With r²SCAN+rVV10, we obtain for a single W adatom on Al(111) with Zn in a quarter of its top layer (remark: a lower site may have been missed; the adatom is metastable, as it's lower once it enters or rearranges the surface; the adatom is partly embedded, or the surface buckles under it; functionals disagree on its spin; the added element's arrangement is assumed) a distance to the nearest Zn atom (at its lowest site) of 2.42 Å, a height above the clean surface's outermost atom (at its lowest site) of 1.28 Å and a magnitude of its Hirshfeld spin moment (at its lowest site) of 1.08 μB.